First-principles data

Y4Ge3 (110) surface (space group I-43d), terminated by YGe over 2 Y by r2SCAN => work function 3.36 eV
SrMn7O12 (100) surface (space group Im-3), terminated by O (out of 4 O) over SrMn3O4, 4 O and 4 Mn by r2SCAN => work function 4.47 eV
spinel-type Fe2AlO4 (111) surface, terminated by a half-occupied layer of Fe over 4 O by r2SCAN => work function 4.20 eV
ErPt2Si2 (100) surface (space group P4/nmm), terminated by ErPt2Si2 over ErPt2Si2 by r2SCAN => work function 4.40 eV
TiS (10-10) surface (space group P-6m2), terminated by Ti over S by r2SCAN => work function 4.25 eV
AlZr3N2 (10-11) surface (space group P63/mmc), terminated by Zr over N, Al (out of AlN), Zr, Zr, Zr, N (out of AlN) and N by r2SCAN => work function 3.19 eV
WRu3 (space group P-6m2), (10-11) surface, ending in Ru over W by r2SCAN => work function 4.74 eV
Sc4Ir7Si6 (110) surface (space group Im-3m), terminated by Sc2IrSi2 over 2 Ir by r2SCAN => work function 3.66 eV
PrAgPb (0001) surface (space group P63mc), terminated by a half-occupied layer of Pr over Pb by r2SCAN => work function 2.60 eV
EuCo2Al9 (11-20) surface (space group P6/mmm), terminated by 2 Al over EuCo2Al3 by r2SCAN => work function 3.82 eV
Ca3IrIn3Sn2 (0001) surface (space group P-62m), terminated by In3Sn2 over Ca3Ir by r2SCAN => work function 4.70 eV
DyAgPb (10-12) surface (space group P63mc), terminated by a half-occupied layer of Ag over Pb by r2SCAN => work function 3.63 eV
SnGe (10-11) surface (space group P63mc), terminated by a half-occupied layer of Sn over Sn and Ge by r2SCAN => work function 4.02 eV
Sr2Zn4Ga3Sn (112) surface (space group P-4m2), terminated by Ga over Zn by r2SCAN => work function 3.70 eV
RhPS (001) surface (space group Pca21), terminated by S over Rh by r2SCAN => work function 4.90 eV
Tl2PdSe2 (space group Pbam), (110) surface, ending in Tl over Se by r²SCAN+rVV10 => work function 3.70 eV
GeVO2 (10-11) surface (space group R-3m), terminated by Ge over O by r2SCAN => work function 4.05 eV
Cu2BeSnSe4 (space group I-4), (103) surface, ending in half a plane of Sn over Se by r2SCAN => work function 5.17 eV
Y3ScIn12 (001) surface (space group P4/mmm), terminated by 2 In over YIn, 2 In, YIn, 2 In and YIn by r2SCAN => work function 4.16 eV
Yb8Si11 (011) surface (space group Imm2), terminated by YbSi over Si by r2SCAN => work function 3.55 eV
V8O15 (space group P-1), (1-10) surface, ending in half a plane of O over half a plane of V, 2 O, V, half a plane of O and O by r2SCAN => work function 5.63 eV
YAuSn (10-10) surface (space group P63mc), terminated by a half-occupied layer of Y over AuSn by r2SCAN => work function 2.74 eV
HgGa4P4Se (space group R3m), (0001) surface, ending in half a plane of Hg over Se by r2SCAN => work function 4.82 eV
Fe5Ga3 (110) surface (space group Cmmm), terminated by FeGa over 2 Fe by r2SCAN => work function 4.11 eV